First-principles data

Compound, Symmetry, Theory, Result
C32H26N2O12, P-1, r2SCAN+rVV10, C 2p orbital occupancy per atom 2.5; VBM-referenced center of mass of the occupied C 2p partial DOS -5.64 eV; H 1s orbital occupancy per atom 0.6; VBM-referenced center of mass of the occupied H 1s partial DOS -6.24 eV; O 2p orbital occupancy per atom 4.4; VBM-referenced center of mass of the occupied O 2p partial DOS -4.65 eV
Hf5Ni2Pt, Ibam, r2SCAN, calculated bandgap energy 0.00 eV
SrBi15Ti12O48, P1, r2SCAN, E_hull 8 meV/atom; E_coh 5.34 eV/atom; mass density 7.75 g/cm³; formation energy per atom including spin-orbit coupling -2.236 eV/atom
FrAl(SO4)2, P-3, r2SCAN, energy separation between the two highest valence bands 0.00 eV